Relaxed structures from a DFT study of the gas-phase ligand exchange Rh(hfac)(CO)2 + SiH2Cl2 → RhH(CO)2 + SiHCl2OC(CF3)(CHC(CF3)(O)); hfac: hexafluoroacetylacetonate

They can include metastable forms and fragments. Learned potentials proposed many of the starting structures.

A free molecule (5 C, 2 Cl, 6 F, 2 H, 2 O and 1 Si atoms, singlet), relaxed in ωB97X-D3(BJ):
18
pbc="F F F"
O 1.446 0.881 0.953
C 1.356 0.615 -0.225
C 0.281 -0.168 -0.845
H 0.276 -0.294 -1.928
C -0.673 -0.781 -0.12
O -0.812 -0.77 1.203
Si -0.936 0.438 2.336
H 0.229 0.519 3.209
Cl -2.529 -0.11 3.47
Cl -1.396 2.175 1.399
C -1.749 -1.646 -0.779
F -1.617 -1.679 -2.112
F -2.966 -1.159 -0.49
F -1.684 -2.904 -0.32
C 2.454 1.114 -1.204
F 1.897 1.9 -2.146
F 3.398 1.803 -0.575
F 3.025 0.066 -1.827

The products' complex (7 C, 2 Cl, 6 F, 3 H, 4 O, 1 Rh and 1 Si atoms, singlet), relaxed in ωB97X-D3(BJ):
24
pbc="F F F"
Rh -0.028 1.406 -0.941
C -0.055 3.001 0.142
O -0.056 3.987 0.701
C -0.042 0.193 -2.478
O -0.079 -0.431 -3.419
O -1.122 -1.153 0.026
C -0.47 -0.075 0.547
C 0.932 0.031 0.466
H 1.429 0.627 1.233
C 1.781 -0.976 -0.209
O 1.44 -1.778 -1.042
C 3.266 -0.952 0.258
F 3.782 0.283 0.092
F 4.011 -1.817 -0.421
F 3.341 -1.253 1.569
C -1.187 0.477 1.786
F -1.378 -0.509 2.677
F -0.484 1.444 2.398
F -2.392 0.979 1.467
Cl -3.903 -1.955 0.892
Si -2.604 -1.483 -0.586
H -2.421 -2.63 -1.477
H -0.442 2.474 -2.062
Cl -3.318 0.112 -1.618
